Crystal; Space group; Case; Theory; Remark; Result
beta-Si3N4; -; complex formed by a Si-site vacancy and P at the Si position; HSE; "the host may rearrange around P_Si–v_Si(+1); P_Si–v_Si can rearrange into a lower defect; v_Si can rearrange into a lower defect"; binding energy (positive if they attract) (Fermi level at the valence band's top) 0.59 eV
InGaZnO4; P2/m; complex formed by Li at the Zn position and Li at the Zn position, long-range-ordered alloy; HSE; "the host may rearrange around Li_Zn–Li_Zn(+1); a lower state of Li_Zn–Li_Zn(+1) may be missing"; binding energy (positive if they attract) (Fermi level at the valence band's top) 0.33 eV
zinc-blende Si0.5Ge0.5; F-43m; complex formed by the F interstitial and a Si-site vacancy, long-range-ordered alloy; HSE; "v_Si–F_i(0) can rearrange into a lower defect; F_i(+1) can rearrange into a lower defect; F_i can rearrange into a lower defect"; binding energy (positive if they attract) (v_Si(-1) + F_i(+1) → v_Si–F_i(0)) 1.70 eV
ordered Hf0.5Zr0.5O2; Pc; complex formed by an O-site vacancy and N at the O position, long-range-ordered alloy; PBE0; a level of N_O–v_O may be missing; "binding energy (positive if they attract) (N_O(+1) + v_O(+2) → N_O–v_O(+3)) 0.69 eV; binding energy (positive if they attract) (N_O(-1) + v_O(+2) → N_O–v_O(+1)) 0.68 eV; binding energy (positive if they attract) (N_O(-1) + v_O(+1) → N_O–v_O(0)) 0.39 eV; binding energy (positive if they attract) (N_O(-1) + v_O(0) → N_O–v_O(-1)) 0.16 eV; binding energy (positive if they attract) (N_O(-1) + v_O(-1) → N_O–v_O(-2)) -0.06 eV; binding energy (positive if they attract) (N_O(-1) + v_O(-2) → N_O–v_O(-3)) -0.12 eV"
beta-Ga2O3; C2/m; In on Ga's site next to interstitial Li; r²SCAN; -; binding energy (positive if they attract) (In_Ga(0) + Li_i(+1) → In_Ga–Li_i(+1)) 0.09 eV
zinc-blende GaP; F-43m; O on P's site next to Si on Ga's site; HSE; O_P–Si_Ga(-2) has rearranged away from the named sites; binding energy (positive if they attract) (O_P(-1) + Si_Ga(+1) + 2 e⁻ → O_P–Si_Ga(-2)) 1.58 eV
corundum (Al2O3); -; complex formed by Ti at the Al position and Mg at the Al position; r²SCAN; -; "binding energy (positive if they attract) (Mg_Al(-1) + Ti_Al(+1) → Mg_Al–Ti_Al(0)) 0.58 eV; binding energy (positive if they attract) (Mg_Al(-1) + Ti_Al(0) → Mg_Al–Ti_Al(-1)) 0.10 eV; binding energy (positive if they attract) (Mg_Al(-1) + Ti_Al(-1) → Mg_Al–Ti_Al(-2)) -0.47 eV"
rutile SnO2; -; complex formed by Nb at the Sn position and N at the O position; HSE; "N_O–Nb_Sn(+6) may not be converged; the host may rearrange around N_O–Nb_Sn(+6); N_O(+5) can rearrange into a lower defect; N_O(+5) may not be converged; the host may rearrange around N_O(+5)"; binding energy (positive if they attract) (Fermi level at the valence band's top) -0.27 eV
wurtzite AlN; -; complex formed by interstitial N and O at the N position; PBE0; -; binding energy (positive if they attract) (O_N(+1) + N_i(-1) → O_N–N_i(0)) 1.26 eV
hexagonal GaN; -; complex formed by Si at the Ga position and Ge at the Ga position; r²SCAN; -; binding energy (positive if they attract) (Ge_Ga(+1) + Si_Ga(+1) → Ge_Ga–Si_Ga(+2)) -0.53 eV
α-BeO; -; oxygen divacancy; PBE0; v_O–v_O(+4) may not be converged; binding energy (positive if they attract) (v_O(+2) + v_O(+2) → v_O–v_O(+4)) -2.25 eV
alpha-quartz GeO2; P3121; complex formed by the H interstitial and Al at the Ge position; r²SCAN; -; "binding energy (positive if they attract) (Al_Ge(0) + H_i(+1) → Al_Ge–H_i(+1)) 0.47 eV; binding energy (positive if they attract) (Al_Ge(-1) + H_i(+1) → Al_Ge–H_i(0)) 1.24 eV"